r²SCAN gives BiOTeSe₂ in P4/nmm, tetragonal a mean interband ε2 from 800 to 2500 nm of 6.3.